First-principles data

| compound | symmetry | case | functional | result |
|---|---|---|---|---|
| scheelite-type UGeO4(001) | - | 5.5 Å thick film | MS-B86bl | net magnetization 0.3 Bohr magnetons per atom |
| orthorhombic Mg2Ag2BiSb | Imma | - | r²SCAN | calculated energy gap 0.0 eV |